First-principles data

ordered Cd₀.₂₅Hg₀.₇₅S₀.₅Te₀.₅ (space group #38), Hg_Cd⁰, 32-atom supercell, elemental reference states
functional: HSE
remark: doubtful: it includes the strain energy of another functional's geometry
formation energy: 0.8 eV

Ti5NbC3N3 (space group P3m1), neutral Ti-on-Nb antisite, 48-atom cell, from the pure elements
functional: r²SCAN
formation energy: -1.3 eV

LaZrNi8B2 (space group P6/mmm), neutral B vacancy, 36-atom cell, from the pure elements
functional: SevenNet-0 (machine-learned potential)
formation energy: 1.5 eV

ordered In₀.₄Al₀.₆N (space group #5), V_N⁰ (next to 3 Al and 1 In), 30-atom supercell, elemental reference states
functional: PET-OMAD-S (machine-learned potential)
formation energy: 3.3 eV

AlN₆W₅ (space group #156), V_Al⁰, 48-atom supercell, elemental reference states
functional: r²SCAN
formation energy: 4.7 eV

C₇GeSi₆Sn₂ (space group #8), V_Si⁰ (site 3 of 6), 32-atom supercell, elemental reference states
functional: HSE
remark: doubtful: it includes the strain energy of another functional's geometry
formation energy: 4.7 eV

ordered Ba₀.₇₅Ca₀.₂₅Se (space group #123), V_Se⁰ (next to 2 Ba and 4 Ca), 32-atom supercell, elemental reference states
functional: GGA-PBEsol
formation energy: 4.1 eV

Hf₃Mg₃Zr (space group #176), V_Hf⁰, 28-atom supercell, elemental reference states
functional: r²SCAN
formation energy: 1.9 eV

MgNa₄Se₆Si₂ (space group #5), Se_Na⁰ (site 1 of 4), 26-atom supercell, elemental reference states
functional: rSCAN
remark: doubtful: it includes the strain energy of another functional's geometry
formation energy: 4.0 eV

Ga₂O₉Sr₃Ta (space group #164), V_Ga⁰, 30-atom supercell, elemental reference states
functional: SevenNet-0 (machine-learned potential)
formation energy: 8.7 eV

ordered In₀.₇₅Al₀.₂₅As₀.₇₅Sb₀.₂₅ (space group #6), As_Al⁰, 32-atom supercell, elemental reference states
functional: optB88-vdW
remark: doubtful: it includes the strain energy of another functional's geometry
formation energy: 2.0 eV

ordered AlP₀.₂₅As₀.₇₅ (space group #6), Asᵢ⁰, 32-atom supercell, elemental reference states
functional: MS2
remark: doubtful: it includes the strain energy of another functional's geometry
formation energy: 3.0 eV

ScPd2Ni (space group P4/mmm), neutral Pd-on-Sc antisite, 32-atom cell, from the pure elements
functional: SevenNet-l3i5 (machine-learned potential)
formation energy: 2.8 eV

La4InCl5 (space group C2/m), neutral Cl vacancy (site 2 of 3), 30-atom cell, from the pure elements
functional: GGA-PBEsol
formation energy: 4.3 eV

InS₃Sc, V_S⁰ (next to 2 In and 1 Sc) in a sheet, 20-atom supercell, elemental reference states
functional: r²SCAN
formation energy: 2.2 eV

Y8PTe4Se3 (space group R-3m), neutral He interstitial, 32-atom cell, from the pure elements
functional: GGA-PBEsol
formation energy: 1.7 eV

Pb₇Se₈Sn (space group #2), V_Pb⁰ (site 2 of 4), 32-atom supercell, elemental reference states
functional: r2SCAN+rVV10+SOC
remark: doubtful: it includes the strain energy of another functional's geometry
formation energy: 1.5 eV

ordered Hf₀.₅Zr₀.₅S₁.₅Te₀.₅ (space group #10), Hfᵢ⁰, 24-atom supercell, elemental reference states
functional: optB88-vdW
remark: doubtful: it includes the strain energy of another functional's geometry
formation energy: -1.3 eV

Al₃Fe₄V (space group #123), v_Al⁰ (site 1 of 2), 32-atom supercell, elemental reference states
functional: r²SCAN
remark: doubtful
formation energy: 1.9 eV

CdS₃Se₃Zn₅ (space group #146), V_S⁰ (site 1 of 3), 24-atom supercell, elemental reference states
functional: SG4
formation energy: 3.5 eV

S₂Ta₃ (space group #139), Oᵢ⁰, 25-atom supercell, elemental reference states
functional: r2SCAN+D3(BJ)
formation energy: -1.6 eV

Fe₂GePY (space group #107), Fe_P⁰, 25-atom supercell, elemental reference states
functional: vdW-DF-cx
remark: doubtful: it includes the strain energy of another functional's geometry
formation energy: 3.4 eV

Sr3Cu2Fe2As4 (space group P-3m1), neutral Sr vacancy (next to 6 As, 3 Cu and 3 Fe), 33-atom cell, from the pure elements
functional: PET-OMat-S (machine-learned potential)
formation energy: 2.9 eV

TaC (space group I4/mmm), neutral C vacancy, under -1.6% of biaxial strain in the (001) plane, 32-atom cell, C-rich
functional: PET-MAD-S 1.6 (machine-learned potential)
formation energy: 0.5 eV